Computed values

With r²SCAN+U, we obtain for usovite-type Cr2CuCaBa2F14 (at 300 kelvin) a lattice thermal conductivity (a) of 1.1 W/(m K), a lattice thermal conductivity (b) of 1.5 W/(m K) and a lattice thermal conductivity (c) of 1.2 W/(m K).
With r²SCAN + spin-orbit coupling, we obtain for tetragonal dimagnesium cobalt pentahydride (remark: The undoped crystal's own electrons and holes change the coefficient by 10 μV/K or more up to 10¹⁹ per cm³ at 600 K and up to 10²⁰ at 900 K, and the second set's often at heavier doping and lower temperature too. Those values, of which some even have their sign reversed, hang on the gap, and on giving electrons and holes the same relaxation time. r2SCAN usually makes a gap too narrow. HSE06 gives these bands a gap of 1.32 eV) a undoped Seebeck coefficient (300 K) of -400 μV/K, a undoped Seebeck coefficient (600 K) of -218 μV/K and a undoped Seebeck coefficient (900 K) of -166 μV/K.
Calculations on CdGe2O5 [P-1, #2] (at 300 kelvin) with r2SCAN yield a frequency below which heat is carried in 100 nm grains (50%) of 91 cm-1 and a frequency below which heat is carried in 100 nm grains (90%) of 323 cm-1.
With r²SCAN and HSE06, we obtain for AlMgGd3S7 [P6_3, #173] a largest shear thickness coupling k2 of 3.9 %, a largest clamped film e31f of 0.48 C/m² and a largest harvesting figure of 1.7 GPa.